Simulation summary

* tin monoxide (SnO) (space group No. 64): r²SCAN+rVV10 magnetic moment 0.00 μB per atom
* Bi₂In₃S₇ (space group No. 36): r²SCAN+rVV10 magnetic moment 0.00 μB per atom